gas-phase dissociative electron attachment e⁻ + Si(OtBu) → Si + OtBu⁻; r2SCAN-D4//ωB97X-D3(BJ) (remark: not checked against measurements); thermochemical threshold at 0 K 2.75 eV
dissociative electron attachment to gas-phase InH$_{3}$ yielding H⁻ and InH$_{2}$; PBE0-D3(BJ)//ωB97X-D3(BJ) (remark: not checked against measurements); thermochemical threshold at 0 K 2.33 eV
Cl⁺ fragment ion production via e⁻ + GaClBr → GaBr + Cl⁺ + 2e⁻ in the gas phase; PBE0-D3(BJ)//ωB97X-D3(BJ) (remark: not checked against measurements); thermochemical threshold at 0 K 15.14 eV
the gas-phase dissociative ionization e⁻ + TaMeCl2 → TaMeCl⁺ + Cl + 2 e⁻; B2GP-PLYP-D3(BJ)//ωB97X-D3(BJ) (remark: not checked against measurements; a ground state's spin is unsure); thermochemical threshold at 0 K 12.09 eV
reaction GeF$_{2}$Br$_{2}$(g) + e⁻ → GeF$_{2}$Br⁺(g) + Br(g) + 2e⁻; r2SCAN-D4//ωB97X-D3(BJ) (remark: not checked against measurements); thermochemical threshold at 0 K 12.52 eV
the gas-phase dissociative ionization e⁻ + nacnac → CH3NC(CH3)CHC(CH3)NCH2⁺ + H + 2 e⁻, parent molecule: the neutral radical of the N,N'-dimethyl-2,4-pentanediiminato ligand; B2GP-PLYP-D3(BJ)//ωB97X-D3(BJ) (remark: not checked against measurements; spin-contaminated); thermochemical threshold at 0 K 9.40 eV
gas-phase dissociative electron attachment e⁻ + Zn(OMe)2 → Zn(OMe)⁻ + OCH3; ωB97M-V//ωB97X-D3(BJ) (remark: not checked against measurements); thermochemical threshold at 0 K 1.78 eV
gas-phase dissociative ionization e⁻ + ZnMeF → ZnF⁺ + CH3 + 2 e⁻; PBE0-D3(BJ)//ωB97X-D3(BJ) (remark: not checked against measurements); thermochemical threshold at 0 K 12.66 eV